Calculated properties

Calculations on K2NiF4-type C2S (+2% biaxial strain in the (100) plane, other dimensions held) with PBEsol (remark: without LO-TO splitting) yield a top optical phonon of 725 cm⁻¹.
Calculations on Zr2In2N (R-3m) with PET-MAD-S 1.6 (machine-learned potential) yield an energy of formation of -1.00 eV per atom.
Calculations on Hf2IrCu (Fm-3m, no. 225) with r²SCAN yield a computed band gap of 0.00 eV.
Calculations on 1T-vanadium diselenide (+1.5% shear strain between [1-100] and [11-20]) with HISS (remark: doubtful: the cells may be in different spin or electronic states, so their differences needn't come from the stated change) yield a net moment of 0.36 μB per atom.